First-principles data

Q: What does an optimally tuned hybrid (PBE-based, with a spin-orbit correction) give for hexagonal K₃LuSi₂O₇ (No. 194)?
A: The excess of the minimum direct energy gap over E_g as predicted by the optimally tuned hybrid is 0.00 eV.

Q: What does r2SCAN+rVV10 give for rhombohedral K₃Ag₃Bi₂ (No. 166)?
A: The ΔE_f is -0.3 eV/atom.

Task: estimate the HSE (33% exact exchange) defect energies in mass action result for SnSe, doped with 10^20.03 cm⁻³ Na, grown at 700 °C with anion share 1.
Answer: log10 of the hole concentration in cm⁻³ 20.06, log₁₀ of the charge carried by compensating defects in e per cm³ 17.11, log₁₀ solid solubility (cm⁻³) 20.11 and dopant chemical potential relative to saturation -0.0325 eV

Q: What does HSE give for orthorhombic Ba₃Cd₂Zn₄O₉ (No. 71)?
A: The calculated E_g is 2.3 eV.

Task: estimate the r2SCAN+rVV10 result for tetragonal Pd₂Pt₂SeS₃ (No. 115).
Answer: total magnetic moment per atom 0.0 μ_B/atom

Task: estimate the r²SCAN result for CsB4CN3 (Cmcm).
Answer: ΔE_f -1.0 eV/atom

Q: What does r2SCAN+rVV10 give for orthorhombic LaRhH (No. 63)?
A: The calculated E_g is 0.0 eV.

Task: estimate the VASP (PBE) result for Au grown on −2%-strained Pd(100) at 300 K and a deposition rate of 0.01 ML/s.
Answer: total barrier for downward step crossing 0.488 eV, log10 of the island density in cm⁻² 12.47, relative exposed seed area (1 ML deposited) 3.53 % and proportion of atoms substituted into the seed layer by exchange 0.0 %